With PET-OMat-S (machine-learned potential), we obtain for Sr2Pt3Sn (R-3m, No. 166) a volume of 21.9 A^3/atom.
Calculations on SnGeSSe (Pmn21) with rVV10 (remark: doubtful) yield an effective mass of electrons of 0.29 m_0.
With DFT-LDA, we obtain for Cu2SiS3 (Imm2, No. 44) (-0.75% biaxial strain in the (010) plane) an E_strain of 1.175 meV per atom and a mean in-plane normal stress in the tension-positive convention of -1.351 GPa.
With r2SCAN meta-GGA, we obtain for In4Al2P3As3 (P3m1, No. 156) (at 4 GPa) a calculated bandgap of 1.33 eV.